Calculations on Ba2(SO3)(SO4) in P2_1/m, No. 11 with r²SCANh yield a magnetic moment of 0.00 μB per atom. With r²SCAN, we obtain for TaNiBi in Pmma, No. 51 a density of 11.81 g/cm³, a cohesive energy of 4.98 eV/atom and a states at Fermi level of 0.931 per eV per atom. With r²SCAN, we obtain for Rb4Au9 in R-3m, No. 166 a density of 10.32 g/cm³, a cohesive energy of 2.86 eV/atom and a states at Fermi level of 0.284 per eV per atom. Calculations on Na2MnSnTe4 in C2, No. 5 with r²SCAN+rVV10 yield a formation energy of -0.63 eV per atom. With r²SCAN+U, we obtain for BaHgCrF4 in P4/nmm, No. 129 a volume of 23.6 Å³ per atom. Calculations on TlCu4S3 in P4/mmm with r²SCAN+rVV10 yield a formation energy of -0.30 eV per atom. Calculations on Ti3Ni3AlSi2 in P-62m, No. 189 with r²SCAN yield a magnetic moment of 0.00 μB per atom. With r²SCAN+rVV10, we obtain for BiAs2Te3I3 in R3 a density of 6.02 g/cm³, an energy above competing phases of 11 meV/atom and a cohesive energy of 2.50 eV/atom. With GGA-PBE, we obtain for Li2OsPtB2 in Fdd2, No. 43 a formation energy of -0.38 eV per atom. Calculations on ScTiZn2 in Fm-3m with GGA-PBE yield a formation energy of -0.24 eV per atom. With a study of an altermagnet's splitting in HSE06 (with r²SCAN's k-mesh correction), we obtain for SrMgMn2Sn2 in P4/nmm, No. 129 (remark: from a coarse k-mesh) a mean altermagnetic splitting in HSE06 of 0.077 eV. With GGA-PBE, we obtain for Li3Si in P2/m, No. 10 a magnetic moment of 0.00 μB per atom. Calculations on La4Co3O10 in I4/mmm, No. 139 with r²SCAN yield a volume of 12.1 Å³ per atom. With r²SCAN+U+rVV10, we obtain for Ca2CrSbO6 in P2_1/c, No. 14 a formation energy of -2.65 eV per atom. With r²SCAN, we obtain for KAlF4 in P4/mbm, No. 127 a formation energy of -3.66 eV per atom. With r²SCAN+rVV10, we obtain for PdSeS in Cm, No. 8 a volume of 19.4 Å³ per atom. With r²SCAN, we obtain for Rb2PaF6 in P-31m (remark: the magnetic order is undecided) a largest atomic moment of 0.79 μB, a magnetisation of 0.06 T and a lead of parallel spins over the best other order of 0.0 meV per magnetic atom. Calculations on NiTa3S6 in P6_322, No. 182 with r²SCAN yield a density of 7.61 g/cm³, an energy above competing phases of -10 meV/atom, a cohesive energy of 5.78 eV/atom and a states at Fermi level of 0.25 per eV per atom. Calculations on KLiFe2O4 in Ama2 with r²SCAN yield a largest atomic moment of 3.48 μB, a magnetisation of 0.00 T and a lead of parallel spins over the best other order of -456 meV per magnetic atom. Calculations on BaCu2O3 in Fddd, No. 70 with r²SCAN yield a calculated least direct gap of 1.00 eV. Calculations on LiAu3S2 in R-3m, No. 166 with r²SCAN+rVV10 yield a density of 7.88 g/cm³, an energy above competing phases of 76 meV/atom and a cohesive energy of 3.55 eV/atom. Calculations on CdMn3O4 in Pm-3m, No. 221 with r²SCAN+U yield a formation energy of -1.77 eV per atom. With r²SCAN+U, we obtain for Rb2FeTiO4 in I-4, No. 82 a calculated band gap of 2.56 eV. Calculations on Ta2O3Cl4 in C2/m, No. 12 with r²SCAN+rVV10 yield a volume of 22.8 Å³ per atom. With HSE06 with spin-orbit coupling, we obtain for Zn2AlAsTe2 in P3m1, No. 156 an excess of the least direct gap over the band gap by HSE06 with spin-orbit coupling of 0.00 eV and a narrowing of HSE06's band gap by spin-orbit coupling of 0.30 eV. Calculations on SrGa2Se4 in P4/nbm, No. 125 with GGA-PBE yield a density of 4.65 g/cm³ and a cohesive energy of 3.53 eV/atom. With r²SCAN, we obtain for Pd2CuGa6 in P-3m1 a bulk modulus of 105 GPa. Calculations on Ba2HfSnO6 in Fm-3m, No. 225 with G0W0@r²SCAN yield a least direct gap by G0W0 from r2SCAN of 6.35 eV and an excess of the least direct gap over the band gap by G0W0 from r2SCAN of 0.00 eV. Calculations on Cr4F11 in C2/c, No. 15 with r²SCAN yield a density of 3.43 g/cm³, an energy above competing phases of 42 meV/atom and a cohesive energy of 4.57 eV/atom. Calculations on TiVGe in I4/mmm, No. 139 with r²SCAN yield a bulk modulus of 160 GPa. Calculations on ordered Ge0.5Si1.5MoN4 in P3m1, No. 156 with r²SCAN yield an electronic permittivity by r2SCAN of 7.23. Measurements on MnBr2 (trigonal, P-3m1) find an ordered moment of 5 μB (for Mn, 1.35 K). With r²SCAN+U+rVV10, we obtain for MnBr2 in Pn-3m, No. 224 a largest atomic moment of 4.39 μB, a magnetisation of 0.00 T and a lead of parallel spins over the best other order of -34 meV per magnetic atom.